Calculations on the gas-phase dissociative electron attachment e⁻ + Si(OH)(OMe)3 → Si(OH)(OMe)2 + OCH3⁻ with r2SCAN-D4//ωB97X-D3(BJ) (remark: not checked against measurements) yield an Eth (thermochemical, 0 K) of 3.56 eV. With r²SCAN, we obtain for an O atom (bonded to 3 In and 1 Zn; 3.34 Å from the defect) at an O vacancy holding one H (charge +1; as H on metal; the missing O was bonded to 1 In and 3 Zn; nearest metals Zn at 1.7 Å, In at 2.2 Å, Zn at 2.4 Å, Zn at 2.5 Å and In at 3.3 Å) in indium zinc oxide (amorphous, 1 In per 1 Zn) (remark: not checked against measurements; a learned potential made the glass; without the cell's charged background, about 0.2 eV higher per unit of positive charge; with the core hole its sign may differ) an O 1s BE shift (initial state only) vs. mean O BE of the defect-free film of 0.31 eV and an O 1s binding energy shift without final-state effects, relative to the same atom in the absence of the defect of -0.01 eV. Calculations on a free-standing Hf0.5Zr0.5O2 slab (parent phase: tetragonal P42/nmc, orientation: (101), cation layers: 5) (hkl for a 3.6 × 3.6 × 5.2 Å cell, Hf/Zr planes alternating, 4 × (O → NH) per face per 45 Å²) with r2SCAN+rVV10 (remark: not checked against measurements; sensitive to the arrangement of H; the k-mesh can miss a band edge) yield a depth of the valence band maximum below the higher of the two surface vacuum levels of 4.90 eV, an IP (surface with the lower vacuum level) of 4.83 eV, an E_vac − E_CBM at the surface with the higher vacuum level of 1.30 eV, an EA (lower-vacuum-level face) of 1.23 eV and a theoretical energy gap (counting any surface states) of 3.60 eV. With B3LYP-D4/C-PCM, we obtain for the intermediate in the aqueous oxidation of the Ge-Si bond of GeH2(SiH3)-SiH3 (a cluster model of SiGe) by HO2⁻ (no further explicit waters, etchant at 1 mol/L, multistep oxidation; at this point: with the bond whole) a d(Ge–Si) for the bond to the leaving group of 2.611 Å. Calculations on Al(CH3)2Cl on the (111) surface of rhodium with RPBE//rev-vdW-DF2 (remark: the same calculation in rev-vdW-DF2 missed its lab check; some starts fell apart, so it may be short-lived) yield an adsorption energy (negative values indicate binding) of -0.66 eV and a formation energy referenced to solid Al and gas-phase CH4, HCl and H2 of -0.41 eV. With ωB97M-V//PBE0-D3(BJ), we obtain for the gas-phase reaction SiF3(NHMe) → SiHF3 + HN=CH2 (remark: not checked against measurements) an enthalpy of reaction at 298 K of 184.3 kJ mol⁻¹, a ΔG (298 K, 1 bar) of 141 kJ mol⁻¹, a ΔG (500 K, 1 bar) of 111 kJ mol⁻¹ and a ΔG (700 K, 1 bar) of 82 kJ mol⁻¹. With r2SCAN+rVV10, we obtain for SO2/Si(100)-(2×1)-Cl (one Cl bonded to each dimer atom) (coverage 0.85 × 10¹⁴ cm⁻², molecular state) (remark: at best metastable, as a reacted form is lower in r2SCAN+rVV10) a shortest nonbonded S···Cl distance between adsorbate S and surface Cl of 3.56 Å and a largest change in S-O bond length on adsorption of 0.001 Å. Calculations on the CsCl-type RuAl(110)/3.2 C atoms per nm²/CsCl-type RuAl(110) junction (from bottom to top, no twist between close-packed directions) with r²SCAN (remark: an idealized interface; a lower structure may exist) yield a mean Bader partial charge of C in the interlayer of -1.59 e, a min. C-Al interatomic distance, d_min of 1.94 Å and a min. C-Ru interatomic distance, d_min of 2.00 Å. With r2SCAN+rVV10, we obtain for an N atom (in C9H24HfN3; bonded to 2 C and Hf, and to Al of the surface; one of 2 alike) of the adsorbed product of the step Hf(NEtMe)4 → Hf(NEtMe)3* + NEtMe* on bare α-Al2O3 (0001) substrate (adsorbate coverage of 0.73 per nm²) (remark: the product may have lower forms) a length of the N–C bond of 1.49 Å, a length of the N–Hf bond of 2.29 Å, a nitrogen–aluminum bond distance to the surface of 1.93 Å and a height h above the top non-H atom of the adsorbate-free slab of 2.2 Å. Calculations on interstitial Cu at the (3,1) single Shockley stacking fault on the (0001) plane of silicon carbide in P63mc (polytype 4H, Zhdanov numbers along the outward normal of the Si face, net charge +1) with r2SCAN (VASP) yield a QTAIM charge q(Cu) on the minimum-energy site in or adjoining the fault of 0.3 e, a distance from Cu to its nearest C neighbor at the most energetically favorable site within or next to the fault of 1.963 Å, a Bader charge of Cu far from the fault of 0.3 e and a shortest Cu–C bond length far from the fault of 1.963 Å. With PBEsol, we obtain for chlorine on the nickel site in nickel monoaluminide in Pm-3m (remark: not checked against measurements) a ΔEf relative to the most stable Cl site (Ni-rich limit set by E_f = 0 for a native defect) of 0.74 eV, a ΔEf relative to the most stable Cl site (Al-rich limit set by E_f = 0 for a native defect) of 0.00 eV and a relative formation energy of Cl (most stable site = 0) at chemical potentials midway between the two limits of 0.00 eV. With optB88-vdW//r2SCAN+rVV10, we obtain for the reaction N-H* + MoOF4 → N-MoOF3* + HF on a-Si3N4 slab terminated by NH2 (4.3 nm⁻²) and NH (4.3 nm⁻²) (1.16 nm² periodic slab model) (remark: r2SCAN+rVV10 missed its lab check on barriers; an electron probably moves on adsorption; its edge-sharing tetrahedra may be unusually reactive; one patch of a glass that a learned potential made; the slab has a lower form) a transition-state energy relative to the adsorbed state of 0.79 eV. Calculations on BN(CH3)2 on the (321) surface of molybdenum with rev-vdW-DF2 yield a net QTAIM charge on the adsorbate of -0.63 e, an adsorption-induced work function change at a coverage of one adsorbate per 1.11 nm² of -0.53 eV and a highest-frequency harmonic mode of the adsorbate of 3016 1/cm. Calculations on Ce-doped polar orthorhombic Hf0.5Zr0.5O2 (Pca2₁) with Ce on 12.5% of cation sites ((111) layer strained biaxially by +2%, random alloy modelled by a single Hf14Zr14Ce4O64 SQS, no domain walls, long axis as 1 and polarization direction as 3, fluorite taken as the nonpolar reference) with r2SCAN+rVV10 (remark: not checked against measurements) yield an elastic constant C11 of 289 GPa, an elastic constant C22 of 368 GPa, an elastic constant C33 of 364 GPa, an elastic constant C23 of 120 GPa, an elastic constant C13 of 85 GPa and an elastic constant C12 of 109 GPa. Calculations on arsenic on the nitrogen site in aluminum nitride (q = +1, S = 1/2, no electron-phonon scattering, defect density 1e20 cm⁻³, orientational average) with PBEsol (partly with r2SCAN force constants) + T-matrix and Boltzmann transport (remark: the same calculation in r2SCAN missed its lab check on dopants that give free carriers; the defect's scattering is probably a little low; leaves out scattering by the defect's spin or reorientation; from a small supercell, whose images affect the defect strongly; sensitive to a small gap between the defect's levels) yield a κL reduction at room temperature of 73 % and a thermal resistivity increment ΔW (300 K) of 8.8 m K/kW. With HSE06 on r2SCAN+rVV10 geometries, we obtain for HfO2 in the antipolar orthorhombic phase, space group Pbca (No. 61) (in-plane cell vectors of the polar phase's (011) plane scaled by -3% biaxial strain, own orientation of lowest energy) (remark: not checked against measurements) an energy relative to the polar orthorhombic Pca2_1 film of -19.7 meV per formula unit. Calculations on SiN on the (10-15) surface of ruthenium with rev-vdW-DF2 yield a closest N(ads)–Ru(surf) contact of 1.99 Å, a closest Si(ads)–Ru(surf) contact of 2.37 Å and an intramolecular N–Si bond length of the adsorbed species of 1.75 Å. Calculations on the gas-phase dissociative electron attachment e⁻ + Zn(dmae)2 → Zn(dmae) + dmae⁻ (dmae: 2-dimethylaminoethoxo) with PBE0-D3(BJ)//ωB97X-D3(BJ) (remark: not checked against measurements) yield an Eth (thermochemical, 0 K) of 2.41 eV. Calculations on (ethylcyclopentadienyl)(pyrrolyl)ruthenium adsorbed on amorphous TiO2 with 4.1 OH per nm² (1.46 nm² cell, gas at 10 Pa) with transition-state theory on HSE06-D3(BJ)//r2SCAN+rVV10 (remark: not checked against measurements; one patch of a glass that a learned potential made) yield a log10(θ) at adsorption-desorption equilibrium for the intact molecule, 250 °C, reactions ignored of 0.0. Calculations on the SiBr2Cl2–TiSi2(131) adsorption system (Strukturbericht C54 substrate, Si/Ti termination, Miller indices in the a < b < c setting) with detailed balance with unit sticking on optB88-vdW//rev-vdW-DF2 (remark: the same calculation in rev-vdW-DF2 missed its lab check on binding energies; some starts fell apart, so it may be short-lived) yield a log10(k_des/s⁻¹) at 200 °C of 6.9, a log10(k_des/s⁻¹) at 300 °C of 8.6 and a log10(k_des/s⁻¹) at 400 °C of 9.7. With ωB97X-D3(BJ), we obtain for the gas-phase formation of Zn(C2H5)(HCOO) and C2H6 from Zn(C2H5)2 and HCOOH by protonolysis an entropy change of the reaction at 298 K and 1 bar of -21.8 J/(mol K) and a zero-point energy correction to the reaction enthalpy of 0.8 kJ mol⁻¹. Calculations on dissociative electron attachment to gas-phase CHF2CF2CH2F yielding H⁻ and CHF2CF2CHF (parent molecule: 1,1,2,2,3-pentafluoropropane) with CCSD(T)//ωB97X-D3(BJ) (remark: not checked against measurements) yield an Eth (thermochemical, 0 K) of 3.61 eV. With ωB97M-V/SMD//B3LYP-D4 with 12 explicit outer waters plus a DLPNO-CCSD(T) correction found without them, we obtain for the dissociation of [NbOF3(OH)(H2O)]⁻ into [NbOF3(OH)2]²⁻ and H⁺ in water (remark: the same calculation in ωB97M-V/SMD missed its lab check; the method's mean absolute error on like measurements is 1.9 log units) an acid ionization constant (pK_a) at 25 °C of 7.3. Calculations on F_O in amorphous In-Ga-Zn-O (In:Ga:Zn = 1:3:2) (on O site, pre-defect bond distances to Ga/In/In = 1.85/2.09/2.09 Å) with DD-PBE0 (remark: a learned potential made the glass; not checked against measurements; one site in one model) yield a (+/-) CTL below the CBM of 0.22 eV. With rev-vdW-DF2//PBE0-D3(BJ), we obtain for the gas-phase reaction Sc(Me-amd)Cp2 → Sc(CH3NC(CH3)NCH2)Cp2 + H (Me-amd: N,N'-dimethylacetamidinate) (remark: not checked against measurements) an enthalpy of reaction at 298 K of 342.3 kJ mol⁻¹. Calculations on the gas-phase reaction Cd(NEt2)2 → Cd(NHEt)(NEt2) + C2H4 with transition-state theory on PBE0-D3(BJ) (remark: not checked against measurements; a lower saddle may have been missed) yield a log10 of the high-pressure-limit unimolecular rate constant k∞ in s⁻¹ at 200 °C of -13.6, a log10 of the high-pressure-limit unimolecular rate constant k∞ in s⁻¹ at 300 °C of -8.8 and a log10 of the high-pressure-limit unimolecular rate constant k∞ in s⁻¹ at 400 °C of -5.5. Calculations on the removal of one surface atom as H2O(g) on hydroxylated MgO(111), with 13.1 bridging OH per nm², after adsorbing 8.7 HF per nm² (0.92 nm² cell) with RPBE//r2SCAN+rVV10 (remark: not checked against measurements; a rebuilt layer, which a real surface needn't reach; an upper bound) yield an energy of removal at the most favourable site found, using surface ligands where any are needed of 0.68 eV. Calculations on a defect pair of nitrogen on the oxygen site and nitrogen on the oxygen site in alpha-quartz silicon dioxide (charge -1, spin 1/2, about C1 symmetry, nucleus: Si with 1 N at 1.63 Å and 3 O at 1.64 to 1.65 Å, 3.56 Å from the atom with the most spin) with r2SCAN on HSE06 geometries (remark: HSE06, which gave the structure, may spread the hole too far; the isotropic part lacks core polarization) yield a ²⁹Si isotropic hyperfine coupling constant of 14.9 MHz and an axial spin-dipolar term b of the ²⁹Si A-tensor (A∥ = a_iso + 2b) of -2.08 MHz. Calculations on an In atom (bonded to 5 O; to 6 O without the defect; 2.96 Å from the defect) at an O vacancy holding one H (charge +1; as H on metal; the missing O was bonded to 4 In; nearest metals In at 2.0 Å, In at 2.2 Å, In at 2.8 Å, In at 3.0 Å and In at 3.6 Å) in indium zinc oxide (amorphous, 5 In per 1 Zn) with r²SCAN (remark: not checked against measurements; a learned potential made the glass; without the cell's charged background, about 0.2 eV higher per unit of positive charge; with the core hole its sign may differ) yield an In 1s BE shift (initial state only) vs. mean In BE of the defect-free film of 0.08 eV and an In 1s binding energy shift without final-state effects, relative to the same atom in the absence of the defect of 0.17 eV. Calculations on the gas-phase dissociation MnS2⁻ → MnS⁻ + S with ωB97M-V//ωB97X-D3(BJ) (remark: not checked against measurements; spin-contaminated; a ground state's spin is unsure) yield a dissociation energy at 0 K of 4.18 eV. With CCSD(T)//ωB97X-D3(BJ), we obtain for F-atom loss on electron ionization of gaseous CH2FCH2 (products: C2H4⁺ + F + 2 e⁻) (parent molecule: 2-fluoroethyl radical) (remark: not checked against measurements) an Eth (thermochemical, 0 K) of 12.40 eV. Calculations on an F atom (in F3Si; bonded to Si, and to W of the surface; one of 2 alike) of reacted SiF4 (split into F3Si (on W) and F (on W)) on bare (110)-oriented tungsten surface (adsorbate coverage of 0.88 per nm²) with r2SCAN+rVV10 (remark: other products may be lower) yield a length of the F–Si bond of 1.66 Å, a fluorine–tungsten bond distance to the surface of 2.41 Å and a height h above the top non-H atom of the adsorbate-free slab of 2.4 Å.